| compound | space group | functional | result |
|---|---|---|---|
| tetragonal FePtZnCu | I-4m2 | MACE-MPA-0 (machine-learned potential) | lowest optical phonon at the zone centre (negative if imaginary) 118.3 cm⁻¹ |
| Ti5Mo4Ir | P4/mmm | MACE-MPA-0 (machine-learned potential) | lowest optical phonon at the zone centre (negative if imaginary) 30.66 cm⁻¹ |
| trigonal Zr4Si2CN | P-3m1 | MACE-MPA-0 (machine-learned potential) | lowest optical phonon at the zone centre (negative if imaginary) 85.93 cm⁻¹ |
| tetragonal Fe2CoPtNi2 | P4mm | LDA | lowest optical phonon at the zone centre (negative if imaginary) 86.06 cm⁻¹ |
| Ca2BiI | P3m1 | LDA | lowest optical phonon at the zone centre (negative if imaginary) 50.70 cm⁻¹ |
| Lu2HfN2S2 | I4/mmm | MACE-MPA-0 (machine-learned potential) | lowest optical phonon at the zone centre (negative if imaginary) -150.0 cm⁻¹ |
| CuMn2GeO6 | R3 | PET-OMat-S (machine-learned potential) | lowest optical phonon at the zone centre (negative if imaginary) 91.20 cm⁻¹ |
| orthorhombic Cs3NbO4 | Imm2 | PET-MAD-S 1.6+D3(BJ) (machine-learned potential) | lowest optical phonon at the zone centre (negative if imaginary) -40.87 cm⁻¹ |
| tetragonal TaW2Mo3 | I4/mmm | GGA-PBEsol | lowest optical phonon at the zone centre (negative if imaginary) 94.67 cm⁻¹ |
| orthorhombic Sr4Al5Sn | Amm2 | GGA-PBEsol | lowest optical phonon at the zone centre (negative if imaginary) 52.99 cm⁻¹ |
| rhombohedral In3Ga4P3As4 | R3m | PET-OMat-S (machine-learned potential) | lowest optical phonon at the zone centre (negative if imaginary) 29.74 cm⁻¹ |
| hexagonal PtMn7 | P-6m2 | SevenNet-0 (machine-learned potential) | lowest optical phonon at the zone centre (negative if imaginary) 72.84 cm⁻¹ |
| trigonal BaCaRu2O6 | P3m1 | SevenNet-0 (machine-learned potential) | lowest optical phonon at the zone centre (negative if imaginary) -147.0 cm⁻¹ |
| orthorhombic MgLaNO | Pca21 | SevenNet-0 (machine-learned potential) | lowest optical phonon at the zone centre (negative if imaginary) 89.00 cm⁻¹ |
| hexagonal LuVN2 | P63/mmc | PET-OMAD-S (machine-learned potential) | lowest optical phonon at the zone centre (negative if imaginary) 82.22 cm⁻¹ |
| trigonal HfTi2S2Se4 | P3m1 | rev-vdW-DF2 | lowest optical phonon at the zone centre (negative if imaginary) 23.30 cm⁻¹ |
| monoclinic ScCr5 | C2/m | GGA-PBEsol | lowest optical phonon at the zone centre (negative if imaginary) 147.3 cm⁻¹ |
| tetragonal SrAgGe3 | I4mm | PET-OMAD-S (machine-learned potential) | lowest optical phonon at the zone centre (negative if imaginary) 63.59 cm⁻¹ |
| tetragonal Ca3GeSe4 | P4/mmm | GGA-PBEsol | lowest optical phonon at the zone centre (negative if imaginary) -103.4 cm⁻¹ |
| tetragonal Hf7Mo | I4/mmm | PET-OMat-S (machine-learned potential) | lowest optical phonon at the zone centre (negative if imaginary) -47.36 cm⁻¹ |
| tetragonal La2MnCo3P4 | P-4m2 | GGA-PBEsol | lowest optical phonon at the zone centre (negative if imaginary) 108.9 cm⁻¹ |
| monoclinic Sn3Si2GeN8 | Cm | r²SCAN | lowest optical phonon at the zone centre (negative if imaginary) 104.2 cm⁻¹; mean electronic relative permittivity 6.340; long-wavelength refractive index (mean over directions) 2.518 |
| monoclinic Si2H2Cl4 | P21/c | rVV10 | lowest optical phonon at the zone centre (negative if imaginary) 36.00 cm⁻¹ |
| hexagonal VMoP2 | P63/mmc | PET-OMat-S (machine-learned potential) | lowest optical phonon at the zone centre (negative if imaginary) 130.2 cm⁻¹ |